Q: What does PBEsol give for Ta2ZrCN2 in Pm, #6?
A: The volume per atom is 12.1 Å³ per atom.